Formula; Space group; System; Method; Conduction band minimum below the vacuum level [eV]
Sc2O3(0001) slab; No. 167; 9.4 Å slab; revPBE; 3.7